DFT results

r2SCAN meta-GGA run on tetragonal YFe4Ni8 in I4/mmm finished: maximum on-site magnetic moment = 2.99 μ_B, saturation magnetization = 1.17 T, absolute DOS spin polarization at EF = 54 %, ferromagnetic stabilization energy relative to the lowest competing magnetic order = 40 meV per magnetic atom
DFT (PBE) run on CsPtUNSe in P4/nmm finished: maximum on-site magnetic moment = 1.21 μ_B, saturation magnetization = 0.14 T, absolute DOS spin polarization at EF = 74 %, ferromagnetic stabilization energy relative to the lowest competing magnetic order = 0.0 meV per magnetic atom
r2SCAN+U run on orthorhombic CoMn2O4 in Cmcm finished: maximum on-site magnetic moment = 3.42 μ_B, saturation magnetization = 0.85 T, absolute DOS spin polarization at EF = 100 %, ferromagnetic stabilization energy relative to the lowest competing magnetic order = -25 meV per magnetic atom [observed: CoMn2O4 (spinel): saturation moment per atom 0.014 μB (4 K)]
r2SCAN+rVV10 run on tetragonal CsNi8Bi8 in P422 (remark: the magnetic order is undecided) finished: maximum on-site magnetic moment = 0.43 μ_B, saturation magnetization = 0.00 T, absolute DOS spin polarization at EF = 0.0 %, ferromagnetic stabilization energy relative to the lowest competing magnetic order = -2 meV per magnetic atom